Calculated properties

- H_i near the Al₂O₃/In₀.₅Ga₀.₅As(110) interface, 8.0 Å into the In0.5Ga0.5As from interface 2, the lower (110) face of In0.5Ga0.5As against Al2O3, bonded to 1 As at charge +1, bonded to 1 Ga at charge -1: HISS (remark: one site in one model; one charge is only metastable; its depth differs with its charge; the same calculation in HSE06 missed its lab check) +1/0 trap level above the In₀.₅Ga₀.₅As valence band edge 1.35 eV, +1/-1 trap level above the In₀.₅Ga₀.₅As valence band edge 0.85 eV
- an As vacancy near the interface of pseudomorphic In0.5Ga0.5As on InP(001), 0.8 Å into the In0.5Ga0.5As from interface 1: DFT (r2SCAN) (remark: one site in one model; one charge is only metastable; the same calculation in HSE06 missed its lab check) -1/-2 trap level above the In₀.₅Ga₀.₅As valence band edge 0.83 eV, -2/-3 trap level above the In₀.₅Ga₀.₅As valence band edge 0.96 eV